crystal, space group, system, functional, remark, result
SiH₂Cl₂/Mo(111), -, -, r²SCAN+rVV10//rev-vdW-DF2, "the same calculation in rev-vdW-DF2 missed its lab check; some starts fell apart, so it may be short-lived", "adsorption energy (negative if bound) -2.24 eV; formation energy (against HCl(g), SiH4(g) and H2(g)) -3.91 eV"
SiO₂, -, "knocked-on oxygen atom, alpha-quartz lattice, 180-atom simulation box at 0 K, single 22.6 eV recoil event along [-0.02 0.02 0.01 -1] from a site 2-fold coordinated by Si, 43° off head-on with a bonded neighbor, Si atom 1.2 Å along and 1.1 Å off the launch line", r2SCAN, not checked against measurements, energy stored in the relaxed damage 9.24 eV
diamond cubic Si, "Fd3̄m, no. 227", "complex formed by a substitutional C dopant and C at an interstitial site (C_Si–Cᵢ), charge 0, D2d symmetry, local vibrational mode: the 2nd highest of 3, 2-fold degenerate", r2SCAN, the ground state's spin is unsure, "harmonic wavenumber 749 cm-1; harmonic wavenumber (64-site cell, one k-point) 751 cm-1; harmonic wavenumber (¹³C in place of ¹²C at both of the defect's C) 725 cm-1"
monoclinic HfO₂, -, "Mo at an interstitial site (Moᵢ), charge -1, spin 1/2, about C1 symmetry, nucleus: O with 4 Hf at 2.12 to 2.33 Å and 1 Mo at 2.36 Å, 2.36 Å from the atom with the most spin", r²SCAN on HSE06 geometries, in a test radical the isotropic part was over 25% off the all-electron value, isotropic ¹⁷O hyperfine coupling a -14.4 MHz; axial ¹⁷O hyperfine coupling b (A∥ = a + 2b) 1.07 MHz
"otherwise clean Si(001)-2×1, with one As atom as the first atom's partner in its dimer", -, "reaction H* + H* → H2(g) (recombinative desorption) at neighbouring atoms of two dimers in one row (Si-H and Si-H), 2.36 nm² cell", r²SCAN+rVV10, this method missed its lab check on barriers; a bare dimer is flat rather than buckled in some state, activation barrier 2.27 eV; reverse barrier (from the adsorbed products) 0.08 eV
3C-SiC (F-43m) with P on 1.56% of the Si sites (7.6×10²⁰ cm⁻³), -, "periodic array of neutral dopants, at the undoped r2SCAN lattice, no spin-orbit coupling", TASK on r²SCAN geometries, not checked against measurements, "band velocity relative to the undoped band's (corrected for the array's band folding, at the Fermi surface) 0.99; spectral weight kept by the unfolded band (at the Fermi surface) 99 %; share of the band on P (at the Fermi surface) 3.1 %; share of the band on the replaced atom before doping (at the Fermi surface) 1.1 %"
β-Si3N4(0001) with 6.0 OH and 6.0 NH per nm², -, "reaction N-H* + Ru(dmpd)2 → N-Ru(dmpd)* + Hdmpd (Ru(dmpd)2 = bis(2,4-dimethylpentadienyl)ruthenium), 1.50 nm² cell", rev-vdW-DF2//r²SCAN+rVV10, r2SCAN+rVV10 missed its lab check on barriers; a higher saddle may lie on the way; the slab has a lower form, activation barrier (from the adsorbed state) 2.27 eV; transition-state energy (relative to the separated reactants) 1.51 eV
IrSi, "Pnma, no. 62", 0.2 at.% Si-rich, PBEsol + transition-state theory with r²SCAN vibrations, "the same calculation in r2SCAN missed its lab check on diffusion in compounds; the perfect crystal would probably distort at 0 K; a lower path may exist; the crystal distorts easily, so it may depend on the cell; may not be converged with the cell's size", Arrhenius activation energy at 300 °C of the net-transport (not tracer) diffusivity of Ir (along a) 3.06 eV; log10 of the net-transport (not tracer) diffusivity of Ir in cm²/s at 100 °C (along a) -44.7; log10 of the net-transport (not tracer) diffusivity of Ir in cm²/s at 300 °C (along a) -30.3; log10 of the net-transport (not tracer) diffusivity of Ir in cm²/s at 400 °C (along a) -26.3
clean Ru(0001) surface, -, "surface Ru atom (bonded to 9 Ru, and to O of the adsorbate; 0.1 Å above the adsorbate-free surface's top heavy atom; one of 3 alike) beside intact adsorbed RuO4, adsorbed at an areal density of 0.99/nm²", r²SCAN ΔSCF on r²SCAN+rVV10 geometries, "its lab check passed, but had no case like this; partly dissociated, with a bond stretched by over 18%; at best metastable, as a reacted form is lower", "core-level Ru 3d5/2 binding energy (from the Fermi level, calibrated to one measured line) 279.94 eV; core-level Ru 3d5/2 binding-energy shift (relative to the substrate's own line) -0.05 eV; initial-state part of the Ru 3d5/2 shift (relative to the substrate's own line) 0.01 eV; final-state (screening) part of the Ru 3d5/2 shift (relative to the substrate's own line) -0.06 eV"
amorphous ternary oxide containing indium and zinc in a mole ratio of 1 to 1, -, "O atom (bonded to 1 In and 3 Zn at 1.87 to 2.27 Å), pristine structure from quench run 3", r2SCAN, such values missed their lab check; a learned potential made the glass, quadrupole coupling C_Q of ¹⁷O 3.11 MHz; field-gradient asymmetry η 0.62
wurtzite AlN with Y on 16.7% of the cation sites, -, "(0001) film at +1% biaxial strain, one quasi-random Al40Y8N48 cell, uniform polarization reversal through the layered hexagonal structure", r²SCAN+rVV10, not checked against measurements, "switching barrier 336.2 meV per formula unit; energy of the reversed state relative to the start, with the dopants left in place 4.1 meV per formula unit"
amorphous InGaZnO₄ quenched at 3 K/ps, -, "O atom (bonded to 1 In, 2 Ga and 1 Zn; to 1 In, 1 Ga and 1 Zn without the defect; 3.46 Å from the defect) at an O vacancy (charge +2; the missing O was bonded to 1 In, 1 Ga and 2 Zn; nearest metals Zn at 1.8 Å, Zn at 1.8 Å, Ga at 2.7 Å, In at 3.0 Å and Zn at 3.0 Å)", r2SCAN, "not checked against measurements; a learned potential made the glass; includes a lasting rearrangement of the glass; without the cell's charged background, about 0.2 eV higher per unit of positive charge; with the core hole its sign may differ", initial-state O 1s binding-energy shift (relative to its element's mean in the defect-free film) 0.50 eV; initial-state O 1s binding-energy shift (relative to the same atom without the defect) 0.22 eV
a (001) superlattice of perovskite SrTiO3 and SrSnO3, -, "1 and 1 cation planes in turn, stress-free, space group P1, pseudocubic axes a ≤ b, single domain at 0 K and fixed strain", LDA, "the same calculation in r2SCAN+rVV10 missed its lab check; a very soft mode makes the permittivity uncertain normal to the layers; functionals disagree on how polar it is; the cell is polar, so this may be a frozen ferroelectric's response; its symmetry isn't settled; omits the quantum motion that keeps real SrTiO3 non-polar", lowest principal static permittivity 28.4; middle principal static permittivity 311; highest principal static permittivity 950
hydrogenated amorphous silicon nitride (SiN:H) with 20% H (modelled as Si44N62H26), -, "reaction Si-N + H2 → Si-H + H-N of one molecule with one Si-N bond, at one 1.71 Å bond picked as typical, with the attacked Si bonded to 4 N, and the leaving N to 3 Si at angles of 111° and 131° to the bond", transition-state theory on r²SCAN+rVV10, not checked against measurements; the glass is a bond-switching model; other bonds change too; the highest of 2 saddles; the attacked bond doesn't fully break; no tunnelling or back reaction, "log10 of the prefactor in s⁻¹ (including the zero-point term, 900 °C) 11.7"
amorphous ternary oxide containing indium and zinc in a mole ratio of 1 to 3, -, "O atom (bonded to 1 In and 3 Zn; 3.83 Å from the defect) at interstitial H (charge +1; as a hydroxyl; nearest metals Zn at 2.2 Å, Zn at 2.3 Å, In at 2.7 Å, In at 2.8 Å and Zn at 2.9 Å)", LAK on r²SCAN geometries, such values missed their lab check; a learned potential made the glass, quadrupole coupling C_Q of ¹⁷O 2.25 MHz
"freestanding (101̄0)-oriented film of wurtzite AlN (P63mc, 6 cation layers thick)", -, "biaxial strain ε = -2%, bare surfaces", r²SCAN+rVV10, not checked against measurements; the k-mesh can miss a band edge, ionisation energy (mean of both faces) 5.95 eV; electron affinity (mean of both faces) 2.72 eV; theoretical band gap (counting any surface states) 3.23 eV
isolated neutral C–Os atom pair, -, "lowest electronic state found, unrestricted calculation", scalar-relativistic r²SCAN, -, net number of unpaired spins (1.3 Å apart) 2; net number of unpaired spins (1.4 Å apart) 2; net number of unpaired spins (1.5 Å apart) 2
"the aqueous conversion of [Fe(C3H4N2)(H2O)5]²⁺ (octahedral, quintet, ligand bound by 1 ring N, protonated at ring N) to [Fe(C3H4N2)(H2O)6]²⁺ (pentagonal bipyramidal, quintet, ligand bound by 1 ring N, protonated at ring N)", -, "balanced by liquid water; ligand, in any protonation state: imidazole", PBE0-D3(BJ)/SMD//B3LYP-D4 with no outer waters, not checked against measurements, standard Gibbs energy change at 25 °C 34.8 kJ/mol
the reaction SiBr* → Br* + Si* on Si-terminated Mo3Si(110), -, -, r²SCAN+rVV10//rev-vdW-DF2, not checked against measurements, reaction energy (each species adsorbed separately) -0.21 eV
clean W(110) surface, -, "reaction Mo(NMe2)4 → Mo(NMe2)3* + NMe2* (Mo(NMe2)4 = tetrakis(dimethylamido)molybdenum) at a full inhibitor layer of (dimethylamino)trimethylsilane (bound by SiMe3(NMe2) → SiC5H14N* + ½ H2; 2.0 per nm²), cell footprint 1.48 nm², gas pressure set to 10 Pa", transition-state theory on rev-vdW-DF2//r²SCAN+rVV10, "not checked against measurements; the inhibitors move aside, over an unknown barrier; with estimated vibrations", log10 of the rate constant of the reaction from the adsorbed state in s⁻¹ (250 °C) -14.7
amorphous Ta₂O₅ with a surface OH density of 4.7 nm⁻², -, surface O atom (bonded to H and 2 Ta; 1.8 Å below the surface's top heavy atom; one of 2 alike), PBEsol ΔSCF on r²SCAN+rVV10 geometries, "its lab check passed, but had no case like this; one small patch, and a learned potential made the glass; the surface is metastable, as it has a lower form", "core-level O 1s binding energy (from the vacuum level, calibrated to one measured line) 536.91 eV; core-level O 1s binding-energy shift (relative to the substrate's own line) 1.57 eV"
H loss from COH* to give CO* and H* on the N-terminated (101̄1) facet of epsilon-TaN, -, -, r²SCAN+rVV10//rev-vdW-DF2, the same calculation in rev-vdW-DF2 missed its lab check, activation barrier from the adsorbed reactant 0.58 eV
an isolated pair of neutral I and Au atoms, -, "lowest electronic state found, relative to the separate atoms", scalar-relativistic Hartree-Fock, not checked against measurements, interaction energy (0.9 Å apart) 558.8 eV; interaction energy (1 Å apart) 356.7 eV; interaction energy (1.1 Å apart) 227.0 eV; interaction energy (1.2 Å apart) 145.1 eV; interaction energy (1.3 Å apart) 93.26 eV; interaction energy (1.4 Å apart) 60.16 eV
reaction IrCp(CO)2* + H* → Ir(CO)2* + CpH* on Ir(211), -, -, harmonic transition-state theory on r²SCAN+rVV10//rev-vdW-DF2, "the same calculation in rev-vdW-DF2 missed its lab check on barriers; a pose with a barely broken bond is lower; the saddle is only one stage's, and another may be higher; DFT didn't follow the whole path", "log10 of the forward rate constant in s⁻¹ (200 °C, per site at unit coverages) 0.3; log10 of the forward rate constant in s⁻¹ (300 °C, per site at unit coverages) 2.6; log10 of the forward rate constant in s⁻¹ (400 °C, per site at unit coverages) 4.3"
"Mn/Cu(100), single adatom at a close-packed step", -, -, transition-state theory on r²SCAN+rVV10, this method missed its lab check on barriers, rate per path of hopping on the terrace (25 °C) 180000 s⁻¹; rate per path of hopping on the terrace (100 °C) 5.3e+06 s⁻¹; rate per path of hopping on the terrace (250 °C) 2.4e+08 s⁻¹; rate per path of hopping on the terrace (400 °C) 2e+09 s⁻¹
gas-phase dissociation B(vinyl)2⁺ → B(vinyl)⁺ + C2H3, -, -, ωB97M-V//ωB97X-D3(BJ), not checked against measurements, dissociation energy at 0 K 6.39 eV
3C-SiC, "F4̄3m, no. 216", vanadium at the C position, HSE06, a further charge may be stable; this method missed its lab check, highest stable charge 3 e; lowest stable charge 0.00 e
gaseous GaMe2Ph, -, name: dimethyl(phenyl)gallium, B2GP-PLYP-D3(BJ)//ωB97X-D3(BJ), not checked against measurements, vertical ionization energy 9.06 eV; adiabatic ionization energy 8.49 eV; adiabatic electron affinity 0.06 eV; anion vertical detachment energy 0.80 eV
"clean Ge(001)-2×1, strained by +1.5% in its plane", -, "reaction Si2H6(g) → SiH3* + SiH3* (dissociative adsorption; the two halves go to facing atoms of two dimer rows) at whichever two nearby dimer atoms give the lowest path (bare Ge and bare Ge), 2.64 nm² cell", r²SCAN+rVV10, this method missed its lab check on barriers; a lower path may exist; other bonds change too; the product isn't quite the equation's, reverse barrier 0.29 eV
OH-terminated amorphous Al₂O₃ (7.2 OH nm⁻²), -, "full inhibitor layer of pivalic acid (bound by tBuCOOH + OH* → C5H9O2* + H2O), 1.11 nm² slab cell, inhibitor loading 3.6 molecules/nm²", r²SCAN+rVV10, one patch of a glass that a learned potential made; the slab has a lower form, mean length of the O-Al bonds to the surface 1.94 Å; mean length of the C-Al bonds to the surface 2.37 Å; mean Bader charge of a molecule's largest adsorbed fragment -0.88 e; change in the cell's dipole moment from the uninhibited surface (positive if its positive end points outward) 0.47 e Å
wurtzite-type GaN with magnesium substituted on 16.7% and hafnium on 16.7% of the cation sites, -, "(0001) film, -2% biaxial strain, one Ga₃₂Mg₈Hf₈N₄₈ SQS, single-domain", PBEsol, not checked against measurements, elastic constant C11 290 GPa; elastic constant C12 143 GPa; elastic constant C13 114 GPa; elastic constant C33 286 GPa; elastic constant C44 65 GPa
wurtzite GaN containing 4.17 at.% boron relative to total cations, -, "(0001) film, -1% biaxial strain, one Ga₄₆B₂N₄₈ SQS", LDA, not checked against measurements, longitudinal sound speed along c at open circuit 8.39 km/s